Calculated properties

compound & symmetry & case & theory & remark & result \\
\hline
rock-salt Al$_{0.67}$Sc$_{0.33}$N doped with 2.08 at.% B (cation basis) & - & cell and ions relaxed to zero stress, single Al$_{31}$Sc$_{16}$BN$_{48}$ SQS cell & HSE06 on r2SCAN+rVV10 geometries & not checked against measurements & highest filled level relative to the wurtzite phase's (aligned at the anions) 0.83 eV; lowest empty level relative to the wurtzite phase's (aligned at the anions) -0.63 eV \\
(110) face of CsCl-type IrAl with an isolated C adatom in each surface cell & - & surface area per cell: 101 Å² & r2SCAN meta-GGA & - & mean Ir-C bond length between added atoms and the substrate 1.88 Å \\
SiO2 & P3121 & cleavage on the (10-11) plane, α-quartz structure, a corrugated cut whose sides interlock by 0.76 Å, with O outermost on both sides & r2SCAN meta-GGA & not checked against measurements; this cut was chosen for its relaxed work, and a flat one may break fewer bonds; the indices depend on the axes' setting, which may be turned 180° about c from the usual one & peak traction (in rigid separation) 46.3 GPa \\
Ir & Fm$\bar{3}$m & Ti_Ir–O_Ir pair (with O off-center), 1.87 Å pair in a 108-site cell, parent sites 2.72 Å apart, 2 host atoms common to both first shells, O–Ir coordination number 2 & r2SCAN meta-GGA & this method missed its lab check on indium's pairs in Cu and Ag; may include binding to the vacancy beside O; the interaction reaches far, so further shells and periodic images may matter & binding energy (positive if they attract) 0.824 eV \\
the gas-phase reaction Y(OAc)3 → Y(OAc)2 + OAc & - & - & a collision-limit estimate on PBE0-D3(BJ) & not checked against measurements; the functionals disagree widely & log10 of an upper bound on the high-pressure rate constant in s⁻¹ (200 °C) -43.3; log10 of an upper bound on the high-pressure rate constant in s⁻¹ (300 °C) -32.3; log10 of an upper bound on the high-pressure rate constant in s⁻¹ (400 °C) -24.5 \\
Ag at the Σ3 (111)[1-10] symmetric tilt grain boundary (coherent twin) in fcc Cu & - & substituting for Cu, 3.01 solute atoms per nm² & LAK + Landauer transport & the same calculation in r2SCAN missed its lab check on pure metals' clean boundaries; the solute hardly binds there; the solute's site lies off the boundary plane; may not be converged & specific resistance added to the clean boundary's 0.0313 fΩ m²; specific resistance 0.0570 fΩ m²; mean electron reflection probability 5.97 %; Landauer conductance per area 1.049 ×10¹⁵ S/m² \\
*CCN → *C2 + *N on Al$_{3}$Ta(110) (Al-terminated) & - & - & harmonic transition-state theory on optB88-vdW//rev-vdW-DF2 & the same calculation in rev-vdW-DF2 missed its lab check on barriers & log10 of the forward rate constant in s⁻¹ (200 °C) -1.6; log10 of the forward rate constant in s⁻¹ (300 °C) 0.9; log10 of the forward rate constant in s⁻¹ (400 °C) 2.7; log10 of the backward rate constant in s⁻¹ (300 °C, per site at unit coverages) 3.2 \\
α-Al$_{2}$O$_{3}$ & - & N–N defect pair (N$_{O}$–N$_{O}$), charge +1, spin 1/2, about C1 symmetry, nucleus: Al with 5 O at 1.84 to 1.98 Å and 1 N at 2.00 Å, 2.83 Å from the atom with the most spin & HSE06 hybrid DFT & the isotropic part lacks core polarization & isotropic ²⁷Al hyperfine coupling a 64.6 MHz; axial ²⁷Al hyperfine coupling b (A∥ = a + 2b) 6.61 MHz \\
gas-phase ion-pair formation e⁻ + MoOCl(NMe2) → MoOCl⁻ + NMe2⁺ + e⁻ & - & - & ωB97M-V//ωB97X-D3(BJ) & not checked against measurements; a ground state's spin is unsure; the ion is taken intact, though it has a lower isomer & thermochemical threshold energy at 0 K 10.60 eV \\
amorphous sp²-bonded BN & - & reaction B-N + HF → B-F + H-N of one molecule with one B-N bond, at one 1.48 Å bond picked for a low transition state, with the attacked B bonded to 3 N, and the leaving N to 3 B at angles of 102° and 143° to the bond & rev-vdW-DF2 on r2SCAN+rVV10 geometries & the same calculation in r2SCAN+rVV10 missed its lab check on reaction energies; the glass is a bond-switching model; other bonds change too & reaction energy (from the free gas and the empty glass, negative if favourable) -2.65 eV \\
gas-phase abstraction Ni(acac)2 + Cl → Ni(CH3C(O)CHC(CH2)O)(acac) + HCl & - & acac: acetylacetonate & PW6B95-D3(BJ)//ωB97X-D3(BJ) & the same calculation in ωB97M-V missed its lab check on transition metals' reaction enthalpies; a ground state's spin is unsure & reaction enthalpy at 298 K -42.7 kJ/mol \\
clean ($\bar{1}$11) face of HfO$_{2}$ in the monoclinic phase & - & C atom (bonded to 3 H and In, and to Hf of the surface) of intact adsorbed InMe3, surface coverage 0.76 nm⁻² & PBEsol ΔSCF on r2SCAN+rVV10 geometries & not checked against measurements & core-level C 1s binding-energy shift (relative to C bonded to 3 H and In in gaseous InMe3) -0.79 eV \\
gaseous Ti(NMe2) & - & name: (dimethylamido)titanium & PBE0-D3(BJ)//ωB97X-D3(BJ) & not checked against measurements; a ground state's spin is unsure & vertical ionization energy 6.09 eV; adiabatic ionization energy 5.89 eV; vertical electron affinity 0.52 eV; adiabatic electron affinity 0.57 eV \\
gas-phase dissociative ionization e⁻ + Ga(acac)2 → Ga(acac) + acac⁺ (rearranged) + 2 e⁻ & - & acac: acetylacetonato & r2SCAN-D4//ωB97X-D3(BJ) & not checked against measurements & thermochemical threshold energy at 0 K 10.62 eV \\
Sr-substituted wurtzite Zn$_{0.67}$Mg$_{0.33}$O (8.33% cation-site substitution) & - & cell and ions relaxed to zero stress, single Zn$_{28}$Mg$_{16}$Sr$_{4}$O$_{48}$ SQS cell & HSE06 hybrid DFT & the same calculation in r2SCAN+rVV10 missed its lab check & optical permittivity perpendicular to c 3.32; optical permittivity along c 3.37 \\
amorphous InGaZnO$_{4}$ generated with a cooling rate of 270 K/ps & - & O atom (bonded to 1 In, 1 Ga and 1 Zn; 3.90 Å from the defect) at an O vacancy (charge 0; the missing O was bonded to 1 In and 2 Zn; nearest metals Zn at 1.7 Å, Zn at 1.7 Å, In at 2.5 Å, Ga at 3.6 Å and Zn at 3.6 Å) & r2SCAN meta-GGA & such values missed their lab check; a learned potential made the glass & quadrupole coupling C_Q of ¹⁷O 3.28 MHz; field-gradient asymmetry η 0.54 \\
gaseous ZrCpBr2 & - & name: dibromo(cyclopentadienyl)zirconium & r2SCAN-D4//ωB97X-D3(BJ) & not checked against measurements; a ground state's spin is unsure & adiabatic electron affinity 1.15 eV; anion vertical detachment energy 1.31 eV \\
β-Ga2O3 (C2/m) with Sn on 2.5% of the Ga sites (9.5×10²⁰ cm⁻³) & - & periodic array of neutral dopants, site beside 6 O, at the undoped r2SCAN lattice, no spin-orbit coupling & HSE06 on r2SCAN geometries & not checked against measurements & Fermi level above the conduction band edge (undoped host with as many electrons in rigid bands) 1.044 eV; density of states at the Fermi level (undoped host with as many electrons in rigid bands) 1.7e+21 per eV per cm³ \\
clean (110) surface of NiAl & - & etch step HF(g) → F (on 1 Al) + H (on 1 Al and 2 Ni) (HF breaking its H-F bond), surface unit cell of 0.92 nm² & rev-vdW-DF2//r2SCAN+rVV10 & not checked against measurements & activation barrier (from the adsorbed state) 0.11 eV; transition-state energy (relative to the separated reactants) -0.11 eV; reverse barrier 1.24 eV; overall barrier (largest rise from any state to a later one) 0.11 eV \\
single tantalum adatom on suspended monolayer GaSe without defects & - & adatom at its binding site & r2SCAN+rVV10 & - & Bader charge of Ta 0.63 e; Hirshfeld moment of Ta 3.45 μB; net spin moment 5 μB; shortest Ta-Se distance 2.64 Å \\
amorphous ZrO$_{2}$ film with TiN(001) top and bottom electrodes & - & - & LAK & one small model of the interface & number of Bader electrons gained by the electrode per interface area -1.25 per nm² \\
rhombohedral BaTiO$_{3}$ & - & O-site B & DD-RSH-CAM & - & distance from the B atom to its nearest neighbour, Ti (charge -3) 1.99 Å; displacement of the B atom from the lattice site (charge -3) 0.07 Å \\
β-Si$_{3}$N$_{4}$ & P6$_{3}$/m & O–C defect pair (O$_{N}$–C$_{Si}$), charge +1, Cs symmetry, local vibrational mode: the 3rd highest of 3, in a phonon gap & HSE06 at r2SCAN's lattice & its lab check passed, but had no case like this; may lie within the host's longitudinal optical band & harmonic wavenumber 769 cm-1 \\
PtAl & P2$_{1}$3 & unsupported (100) film with a thickness of 0.73 nm, made, 6 atomic layers thick, both Al/Pt surface layers 0.92 Å above the subsurface Al/Pt layer as cut & RPBE on rescaled r2SCAN geometries & not checked against measurements & excess energy over the bulk crystal (0 K) 0.310 eV/atom; excess energy per nominal surface area (0 K) 1.22 J/m² \\
elementary step *SiHOC(CH$_{3}$)(CHC(CH$_{3}$)(O)) → *acac + *SiH over NiSi$_{2}$(111) (Si-terminated) & - & acac: acetylacetonate & r2SCAN+rVV10//rev-vdW-DF2 & the same calculation in rev-vdW-DF2 missed its lab check & activation barrier from the adsorbed reactant 1.44 eV \\
interstitial O at the asymmetric 53° (12 -10 -2 3)/(-4 -6 10 13) grain boundary in hcp Ru & - & MLIP stability rank 153/161 (rank 1 most stable), solute coverage 0.77 atoms/nm² & LAK + Landauer transport & the same calculation in r2SCAN missed its lab check on pure metals' clean boundaries & specific resistance added to the clean boundary's 0.056 fΩ m²; specific resistance 0.851 fΩ m²; mean electron reflection probability (incident from the (12 -10 -2 3) grain) 54.0 %; mean electron reflection probability (incident from the (-4 -6 10 13) grain) 60.9 %; Landauer conductance per area 0.6752 ×10¹⁵ S/m² \\
alpha-BeO & - & vacancy–vacancy defect pair (V$_{O}$–V$_{O}$), charge +2, atom: Be with 3 O at 1.59 to 2.06 Å and 1 Be at 2.25 Å, 1.4 Å from the defect & r2SCAN ΔSCF & such values missed their lab check, which had only other elements & core-level Be 1s binding-energy shift (relative to the perfect crystal) 0.85 eV; initial-state part of the Be 1s shift (relative to the perfect crystal) 1.62 eV; final-state (screening) part of the Be 1s shift (relative to the perfect crystal) -0.77 eV \\
gas-phase reaction TiCl3(StBu) → TiCl3(SH) + Me2C=CH2 & - & - & ωB97M-V//PBE0-D3(BJ) & not checked against measurements & reaction enthalpy at 298 K 80.7 kJ/mol; Gibbs energy of reaction at 298 K and 1 bar 24 kJ/mol; Gibbs energy of reaction at 500 K and 1 bar -17 kJ/mol; Gibbs energy of reaction at 700 K and 1 bar -57 kJ/mol \\
zinc-blende AlAs & F-43m & H on As's site, charge +2, H relaxed off the site, no free-carrier scattering, 1e20 defects/cm³ & PBEsol (partly with r2SCAN force constants) + T-matrix and Boltzmann transport & the same calculation in r2SCAN missed its lab check on dopants that give free carriers & lattice thermal conductivity at 300 K (with only the defect's mass change) 44.9 W/(m K) \\
In-Ga-Zn oxide (amorphous, 1:2:1 metal atomic ratio) & - & O atom (bonded to 2 In and 1 Ga; 2.85 Å from the defect) at an O vacancy holding one H (charge -1; as H on metal; the missing O was bonded to 3 In and 1 Ga; nearest metals Ga at 2.3 Å, In at 2.3 Å, In at 2.4 Å, In at 2.5 Å and Zn at 3.1 Å) & HSE06 on r2SCAN geometries & such values missed their lab check; a learned potential made the glass; it may ionize in a larger cell; metals trap two of the electrons, and in HSE06 such forms are almost never as stable as charge +1; includes a lasting rearrangement of the glass & quadrupole coupling C_Q of ¹⁷O -5.13 MHz \\
clean TiN(100) vs. a-SiO$_{2}$ with 4.1 OH/nm² & - & initial uptake of bis(cyclopentadienyl)ruthenium after the inhibitor butylphosphonic acid (100 Pa; a layer with a one-molecule gap in each cell wherever it stays), P$_{prec}$ = 10 Pa & transition-state theory on optB88-vdW//r2SCAN+rVV10 (no better than guessing on published processes) & r2SCAN+rVV10 missed its lab check on sticking probabilities; first steps on ideal surfaces, not a film's selectivity; one patch of a glass that a learned potential made; the slab has a lower form; this approach missed its lab check on selectivity; uptake on TiN(100) may be too low & log10 of the uptake rate on TiN(100) over that on SiO2 (250 °C) -9.8; log10 of the uptake rate on TiN(100) over that on SiO2 (350 °C) -8.2 \\
loss of one H atom from adsorbed CH$_{3}$CCH$_{2}$ to the Co(0001) surface, leaving CH$_{2}$CCH$_{2}$* and H* & - & - & harmonic transition-state theory on optB88-vdW//rev-vdW-DF2 & the same calculation in rev-vdW-DF2 missed its lab check on barriers; the program warned about an electronic state & log10 of the backward rate constant in s⁻¹ (300 °C, per site at unit coverages) 8.6 \\